First-principles data

Compound	Method	Remark	Result
amorphous Si<sub>29.3</sub>Ca<sub>8.8</sub>O<sub>50.7</sub>N<sub>11.1</sub>	r2SCAN+rVV10	a learned potential made the glass; this method failed its lab check; its conductivities tend to be low	κ<sub>AF</sub> at 100 K 0.427 W m⁻¹ K⁻¹; κ<sub>AF</sub> at 150 K 0.602 W m⁻¹ K⁻¹; κ<sub>AF</sub> at 200 K 0.723 W m⁻¹ K⁻¹; κ<sub>AF</sub> at 250 K 0.811 W m⁻¹ K⁻¹; κ<sub>AF</sub> at 400 K 0.964 W m⁻¹ K⁻¹; κ<sub>AF</sub> at 500 K 1.02 W m⁻¹ K⁻¹
amorphous In<sub>17.1</sub>Ga<sub>10.6</sub>Ge<sub>10.2</sub>O<sub>62</sub>	r2SCAN+rVV10	a learned potential made the glass; this method failed its lab check; its conductivities tend to be low	κ<sub>AF</sub> at 600 K 0.832 W m⁻¹ K⁻¹
amorphous Hf<sub>28.8</sub>Al<sub>4</sub>Zr<sub>3.2</sub>O<sub>51.8</sub>N<sub>12.2</sub>	r2SCAN+rVV10	a learned potential made the glass; this method failed its lab check; its conductivities tend to be low	κ<sub>AF</sub> at 100 K 0.389 W m⁻¹ K⁻¹; κ<sub>AF</sub> at 150 K 0.541 W m⁻¹ K⁻¹; κ<sub>AF</sub> at 200 K 0.662 W m⁻¹ K⁻¹; κ<sub>AF</sub> at 250 K 0.752 W m⁻¹ K⁻¹; κ<sub>AF</sub> at 400 K 0.901 W m⁻¹ K⁻¹; κ<sub>AF</sub> at 500 K 0.948 W m⁻¹ K⁻¹
amorphous Ge44Se38Te18	r2SCAN+rVV10	a learned potential made the glass; this method failed its lab check; its conductivities tend to be low	κ<sub>AF</sub> at 600 K 0.171 W m⁻¹ K⁻¹
amorphous Ta<sub>16</sub>Ge<sub>8</sub>Ti<sub>6.7</sub>O<sub>69.3</sub>	r2SCAN+rVV10	a learned potential made the glass; this method failed its lab check; its conductivities tend to be low	κ<sub>AF</sub> at 600 K 0.829 W m⁻¹ K⁻¹
amorphous silicon-antimony-tellurium-selenium (39 at.% Si, 19 at.% Sb, 11 at.% Te and 31 at.% Se)	r2SCAN+rVV10	a learned potential made the glass; this method failed its lab check; its conductivities tend to be low	κ<sub>AF</sub> at 600 K 0.159 W m⁻¹ K⁻¹
amorphous SiN<sub>0.538</sub> (2.564 g/cm3)	r2SCAN+rVV10	a learned potential made the glass; this method failed its lab check; its conductivities tend to be low	κ<sub>AF</sub> at 100 K 0.439 W m⁻¹ K⁻¹; κ<sub>AF</sub> at 150 K 0.639 W m⁻¹ K⁻¹; κ<sub>AF</sub> at 200 K 0.770 W m⁻¹ K⁻¹; κ<sub>AF</sub> at 250 K 0.855 W m⁻¹ K⁻¹; κ<sub>AF</sub> at 400 K 0.983 W m⁻¹ K⁻¹; κ<sub>AF</sub> at 500 K 1.02 W m⁻¹ K⁻¹
amorphous In<sub>13.9</sub>Sn<sub>13.9</sub>Mg<sub>11.9</sub>O<sub>60.4</sub>	r2SCAN+rVV10	a learned potential made the glass; this method failed its lab check; its conductivities tend to be low	κ<sub>AF</sub> at 600 K 0.941 W m⁻¹ K⁻¹
amorphous Ta<sub>16.9</sub>Si<sub>9.4</sub>Al<sub>2.5</sub>La<sub>2.5</sub>O<sub>68.7</sub>	r2SCAN+rVV10	a learned potential made the glass; this method failed its lab check; its conductivities tend to be low	κ<sub>AF</sub> at 100 K 0.328 W m⁻¹ K⁻¹; κ<sub>AF</sub> at 150 K 0.433 W m⁻¹ K⁻¹; κ<sub>AF</sub> at 200 K 0.508 W m⁻¹ K⁻¹; κ<sub>AF</sub> at 250 K 0.563 W m⁻¹ K⁻¹; κ<sub>AF</sub> at 400 K 0.665 W m⁻¹ K⁻¹; κ<sub>AF</sub> at 500 K 0.702 W m⁻¹ K⁻¹
amorphous Ge37Ga6Te57	r2SCAN+rVV10	a learned potential made the glass; this method failed its lab check; its conductivities tend to be low	κ<sub>AF</sub> at 600 K 0.161 W m⁻¹ K⁻¹
amorphous Si<sub>29.1</sub>Al<sub>5.1</sub>O<sub>65.8</sub>	r2SCAN+rVV10	a learned potential made the glass; this method failed its lab check; its conductivities tend to be low	κ<sub>AF</sub> at 600 K 1.15 W m⁻¹ K⁻¹
amorphous Si<sub>37.3</sub>La<sub>2.8</sub>O<sub>22.2</sub>N<sub>37.7</sub>	r2SCAN+rVV10	a learned potential made the glass; this method failed its lab check; its conductivities tend to be low	κ<sub>AF</sub> at 100 K 0.410 W m⁻¹ K⁻¹; κ<sub>AF</sub> at 150 K 0.653 W m⁻¹ K⁻¹; κ<sub>AF</sub> at 200 K 0.841 W m⁻¹ K⁻¹; κ<sub>AF</sub> at 250 K 0.982 W m⁻¹ K⁻¹; κ<sub>AF</sub> at 400 K 1.24 W m⁻¹ K⁻¹; κ<sub>AF</sub> at 500 K 1.33 W m⁻¹ K⁻¹
amorphous Si<sub>26.1</sub>La<sub>8.7</sub>O<sub>65.2</sub>	r2SCAN+rVV10	a learned potential made the glass; this method failed its lab check; its conductivities tend to be low	κ<sub>AF</sub> at 100 K 0.370 W m⁻¹ K⁻¹; κ<sub>AF</sub> at 150 K 0.493 W m⁻¹ K⁻¹; κ<sub>AF</sub> at 200 K 0.579 W m⁻¹ K⁻¹; κ<sub>AF</sub> at 250 K 0.641 W m⁻¹ K⁻¹; κ<sub>AF</sub> at 400 K 0.756 W m⁻¹ K⁻¹; κ<sub>AF</sub> at 500 K 0.798 W m⁻¹ K⁻¹
amorphous Si<sub>31.6</sub>B<sub>2</sub>O<sub>66.3</sub>	r2SCAN+rVV10	a learned potential made the glass; this method failed its lab check; its conductivities tend to be low	κ<sub>AF</sub> at 600 K 1.15 W m⁻¹ K⁻¹
amorphous Zr<sub>31.6</sub>Al<sub>2</sub>O<sub>66.3</sub>	r2SCAN+rVV10	a learned potential made the glass; this method failed its lab check; its conductivities tend to be low	κ<sub>AF</sub> at 100 K 0.497 W m⁻¹ K⁻¹; κ<sub>AF</sub> at 150 K 0.718 W m⁻¹ K⁻¹; κ<sub>AF</sub> at 200 K 0.875 W m⁻¹ K⁻¹; κ<sub>AF</sub> at 250 K 0.985 W m⁻¹ K⁻¹; κ<sub>AF</sub> at 400 K 1.16 W m⁻¹ K⁻¹; κ<sub>AF</sub> at 500 K 1.21 W m⁻¹ K⁻¹
amorphous C91H9 at 2.639 g/cm³	r2SCAN+rVV10	a learned potential made the glass; this method failed its lab check; its conductivities tend to be low	κ<sub>AF</sub> at 600 K 2.89 W m⁻¹ K⁻¹
amorphous Sn<sub>19.8</sub>Ge<sub>9.6</sub>In<sub>4.8</sub>O<sub>65.9</sub>	r2SCAN+rVV10	a learned potential made the glass; this method failed its lab check; its conductivities tend to be low	κ<sub>AF</sub> at 600 K 0.821 W m⁻¹ K⁻¹
amorphous Sn<sub>22.2</sub>Zn<sub>10.5</sub>Mg<sub>6.2</sub>O<sub>61.1</sub>	r2SCAN+rVV10	a learned potential made the glass; this method failed its lab check; its conductivities tend to be low	κ<sub>AF</sub> at 100 K 0.433 W m⁻¹ K⁻¹; κ<sub>AF</sub> at 150 K 0.582 W m⁻¹ K⁻¹; κ<sub>AF</sub> at 200 K 0.686 W m⁻¹ K⁻¹; κ<sub>AF</sub> at 250 K 0.759 W m⁻¹ K⁻¹; κ<sub>AF</sub> at 400 K 0.873 W m⁻¹ K⁻¹; κ<sub>AF</sub> at 500 K 0.907 W m⁻¹ K⁻¹
amorphous germanium-antimony-tellurium-selenium (28 at.% Ge, 14 at.% Sb, 34 at.% Te and 24 at.% Se)	r2SCAN+rVV10	a learned potential made the glass; this method failed its lab check; its conductivities tend to be low	κ<sub>AF</sub> at 100 K 0.140 W m⁻¹ K⁻¹; κ<sub>AF</sub> at 150 K 0.147 W m⁻¹ K⁻¹; κ<sub>AF</sub> at 200 K 0.150 W m⁻¹ K⁻¹; κ<sub>AF</sub> at 250 K 0.151 W m⁻¹ K⁻¹; κ<sub>AF</sub> at 400 K 0.152 W m⁻¹ K⁻¹; κ<sub>AF</sub> at 500 K 0.153 W m⁻¹ K⁻¹
amorphous SiBC:H (15 at.% Si, 10 at.% B, 43 at.% C and 32 at.% H, 2.327 g/cm3)	r2SCAN+rVV10	a learned potential made the glass; this method failed its lab check; its conductivities tend to be low	κ<sub>AF</sub> at 100 K 0.383 W m⁻¹ K⁻¹; κ<sub>AF</sub> at 150 K 0.607 W m⁻¹ K⁻¹; κ<sub>AF</sub> at 200 K 0.778 W m⁻¹ K⁻¹; κ<sub>AF</sub> at 250 K 0.908 W m⁻¹ K⁻¹; κ<sub>AF</sub> at 400 K 1.14 W m⁻¹ K⁻¹; κ<sub>AF</sub> at 500 K 1.22 W m⁻¹ K⁻¹
amorphous Sn<sub>23.5</sub>In<sub>8.7</sub>Zn<sub>4</sub>O<sub>63.9</sub>	r2SCAN+rVV10	a learned potential made the glass; this method failed its lab check; its conductivities tend to be low	κ<sub>AF</sub> at 600 K 0.912 W m⁻¹ K⁻¹
amorphous Hf62Al22Si8Zr8 oxide	r2SCAN+rVV10	a learned potential made the glass; this method failed its lab check; its conductivities tend to be low	κ<sub>AF</sub> at 100 K 0.369 W m⁻¹ K⁻¹; κ<sub>AF</sub> at 150 K 0.522 W m⁻¹ K⁻¹; κ<sub>AF</sub> at 200 K 0.642 W m⁻¹ K⁻¹; κ<sub>AF</sub> at 250 K 0.732 W m⁻¹ K⁻¹; κ<sub>AF</sub> at 400 K 0.882 W m⁻¹ K⁻¹; κ<sub>AF</sub> at 500 K 0.929 W m⁻¹ K⁻¹
amorphous Si42Al23Ba23Sr12 oxynitride with 44% N	r2SCAN+rVV10	a learned potential made the glass; this method failed its lab check; its conductivities tend to be low	κ<sub>AF</sub> at 600 K 0.761 W m⁻¹ K⁻¹
amorphous Zn56Hf24Zr11In9 oxide	r2SCAN+rVV10	a learned potential made the glass; this method failed its lab check; its conductivities tend to be low	κ<sub>AF</sub> at 100 K 0.429 W m⁻¹ K⁻¹; κ<sub>AF</sub> at 150 K 0.569 W m⁻¹ K⁻¹; κ<sub>AF</sub> at 200 K 0.668 W m⁻¹ K⁻¹; κ<sub>AF</sub> at 250 K 0.737 W m⁻¹ K⁻¹; κ<sub>AF</sub> at 400 K 0.843 W m⁻¹ K⁻¹; κ<sub>AF</sub> at 500 K 0.875 W m⁻¹ K⁻¹